gaseous GeCl(OH), name: chloro(hydroxo)germanium / binary-encounter-Bethe (BEB) theory on G0W0 levels//ωB97X-D3(BJ) (remark: not checked against measurements) / total electron-impact ionization cross section at 12 eV 0.226 Å² / total electron-impact ionization cross section at 15 eV 1.43 Å² / total electron-impact ionization cross section at 20 eV 3.48 Å² / total electron-impact ionization cross section at 30 eV 6.24 Å² / total electron-impact ionization cross section at 50 eV 8.40 Å² / total electron-impact ionization cross section at 70 eV 8.78 Å²
gaseous CuBr2, name: copper dibromide / binary-encounter-Bethe (BEB) theory on G0W0 levels//ωB97X-D3(BJ) (remark: not checked against measurements) / total electron-impact ionization cross section at 12 eV 0.444 Å² / total electron-impact ionization cross section at 15 eV 2.26 Å² / total electron-impact ionization cross section at 20 eV 4.89 Å² / total electron-impact ionization cross section at 30 eV 8.14 Å² / total electron-impact ionization cross section at 50 eV 10.7 Å² / total electron-impact ionization cross section at 70 eV 11.1 Å²
gaseous NBr, name: nitrogen monobromide / binary-encounter-Bethe (BEB) theory on G0W0 levels//ωB97X-D3(BJ) (remark: not checked against measurements) / total electron-impact ionization cross section at 12 eV 0.121 Å² / total electron-impact ionization cross section at 15 eV 0.752 Å² / total electron-impact ionization cross section at 20 eV 2.10 Å² / total electron-impact ionization cross section at 30 eV 3.89 Å² / total electron-impact ionization cross section at 50 eV 5.34 Å² / total electron-impact ionization cross section at 70 eV 5.62 Å²
gaseous CHFBr2, name: dibromofluoromethane / binary-encounter-Bethe (BEB) theory on G0W0 levels//ωB97X-D3(BJ) (remark: not checked against measurements) / total electron-impact ionization cross section at 12 eV 0.346 Å² / total electron-impact ionization cross section at 15 eV 1.91 Å² / total electron-impact ionization cross section at 20 eV 4.41 Å² / total electron-impact ionization cross section at 30 eV 7.89 Å² / total electron-impact ionization cross section at 50 eV 10.7 Å² / total electron-impact ionization cross section at 70 eV 11.2 Å²
gaseous TeO2(OH), name: hydroxodioxotellurium / binary-encounter-Bethe (BEB) theory on G0W0 levels//ωB97X-D3(BJ) (remark: not checked against measurements) / total electron-impact ionization cross section at 12 eV 0.137 Å² / total electron-impact ionization cross section at 15 eV 0.946 Å² / total electron-impact ionization cross section at 20 eV 2.84 Å² / total electron-impact ionization cross section at 30 eV 5.66 Å² / total electron-impact ionization cross section at 50 eV 8.33 Å² / total electron-impact ionization cross section at 70 eV 9.14 Å²
gaseous MgCl(NCO), name: chloro(isocyanato)magnesium / binary-encounter-Bethe (BEB) theory on G0W0 levels//ωB97X-D3(BJ) (remark: not checked against measurements) / total electron-impact ionization cross section at 12 eV 0.165 Å² / total electron-impact ionization cross section at 15 eV 1.44 Å² / total electron-impact ionization cross section at 20 eV 3.88 Å² / total electron-impact ionization cross section at 30 eV 7.21 Å² / total electron-impact ionization cross section at 50 eV 9.94 Å² / total electron-impact ionization cross section at 70 eV 10.5 Å²
gaseous OCH2CF3, name: 2,2,2-trifluoroethoxyl radical / binary-encounter-Bethe (BEB) theory on G0W0 levels//ωB97X-D3(BJ) (remark: not checked against measurements) / total electron-impact ionization cross section at 12 eV 0.00423 Å² / total electron-impact ionization cross section at 15 eV 0.180 Å² / total electron-impact ionization cross section at 20 eV 1.23 Å² / total electron-impact ionization cross section at 30 eV 3.89 Å² / total electron-impact ionization cross section at 50 eV 6.92 Å² / total electron-impact ionization cross section at 70 eV 8.18 Å²
gaseous GaCl2I, name: dichloroiodogallium / binary-encounter-Bethe (BEB) theory on G0W0 levels//ωB97X-D3(BJ) (remark: not checked against measurements) / total electron-impact ionization cross section at 12 eV 0.492 Å² / total electron-impact ionization cross section at 15 eV 2.74 Å² / total electron-impact ionization cross section at 20 eV 6.42 Å² / total electron-impact ionization cross section at 30 eV 10.9 Å² / total electron-impact ionization cross section at 50 eV 13.9 Å² / total electron-impact ionization cross section at 70 eV 14.3 Å²
gaseous SiH2MeCl, name: chloro(methyl)silane / binary-encounter-Bethe (BEB) theory on G0W0 levels//ωB97X-D3(BJ) (remark: not checked against measurements) / total electron-impact ionization cross section at 12 eV 0.103 Å² / total electron-impact ionization cross section at 15 eV 1.22 Å² / total electron-impact ionization cross section at 20 eV 3.90 Å² / total electron-impact ionization cross section at 30 eV 7.53 Å² / total electron-impact ionization cross section at 50 eV 10.2 Å² / total electron-impact ionization cross section at 70 eV 10.5 Å²
gaseous SnMe3(O2CH), name: (formato)trimethyltin / binary-encounter-Bethe (BEB) theory on G0W0 levels//ωB97X-D3(BJ) (remark: not checked against measurements) / total electron-impact ionization cross section at 12 eV 0.495 Å² / total electron-impact ionization cross section at 15 eV 2.07 Å² / total electron-impact ionization cross section at 20 eV 6.26 Å² / total electron-impact ionization cross section at 30 eV 12.4 Å² / total electron-impact ionization cross section at 50 eV 17.4 Å² / total electron-impact ionization cross section at 70 eV 18.5 Å²
gaseous B(CH2tBu)Cl2, name: dichloro(neopentyl)borane / binary-encounter-Bethe (BEB) theory on G0W0 levels//ωB97X-D3(BJ) (remark: not checked against measurements) / total electron-impact ionization cross section at 12 eV 0.191 Å² / total electron-impact ionization cross section at 15 eV 2.46 Å² / total electron-impact ionization cross section at 20 eV 7.87 Å² / total electron-impact ionization cross section at 30 eV 15.6 Å² / total electron-impact ionization cross section at 50 eV 21.7 Å² / total electron-impact ionization cross section at 70 eV 22.9 Å²
gaseous NMe2, name: dimethylaminyl radical / binary-encounter-Bethe (BEB) theory on Hartree-Fock orbitals with an ωB97M-V threshold (remark: not checked against measurements; its ionization threshold is unsure) / total electron-impact ionization cross section at 12 eV 0.231 Å²
gaseous SiH3OO, name: silylperoxyl radical / binary-encounter-Bethe (BEB) theory on G0W0 levels//ωB97X-D3(BJ) (remark: not checked against measurements) / total electron-impact ionization cross section at 12 eV 0.0630 Å² / total electron-impact ionization cross section at 15 eV 0.573 Å² / total electron-impact ionization cross section at 20 eV 2.03 Å² / total electron-impact ionization cross section at 30 eV 4.41 Å² / total electron-impact ionization cross section at 50 eV 6.47 Å² / total electron-impact ionization cross section at 70 eV 7.03 Å²
gaseous TaCl5(NHMe2), name: pentachloro(dimethylamine)tantalum / binary-encounter-Bethe (BEB) theory on G0W0 levels//ωB97X-D3(BJ) (remark: not checked against measurements) / total electron-impact ionization cross section at 12 eV 0.608 Å² / total electron-impact ionization cross section at 15 eV 4.26 Å² / total electron-impact ionization cross section at 20 eV 11.6 Å² / total electron-impact ionization cross section at 30 eV 21.4 Å² / total electron-impact ionization cross section at 50 eV 29.1 Å² / total electron-impact ionization cross section at 70 eV 30.4 Å²
gaseous InCl2(OMe), name: dichloro(methoxo)indium / binary-encounter-Bethe (BEB) theory on G0W0 levels//ωB97X-D3(BJ) (remark: not checked against measurements) / total electron-impact ionization cross section at 12 eV 0.176 Å² / total electron-impact ionization cross section at 15 eV 1.95 Å² / total electron-impact ionization cross section at 20 eV 5.40 Å² / total electron-impact ionization cross section at 30 eV 10.1 Å² / total electron-impact ionization cross section at 50 eV 14.2 Å² / total electron-impact ionization cross section at 70 eV 15.2 Å²
gaseous TiCpF3, name: (cyclopentadienyl)trifluorotitanium / binary-encounter-Bethe (BEB) theory on G0W0 levels//ωB97X-D3(BJ) (remark: not checked against measurements) / total electron-impact ionization cross section at 12 eV 0.443 Å² / total electron-impact ionization cross section at 15 eV 1.31 Å² / total electron-impact ionization cross section at 20 eV 4.67 Å² / total electron-impact ionization cross section at 30 eV 10.2 Å² / total electron-impact ionization cross section at 50 eV 15.4 Å² / total electron-impact ionization cross section at 70 eV 17.1 Å²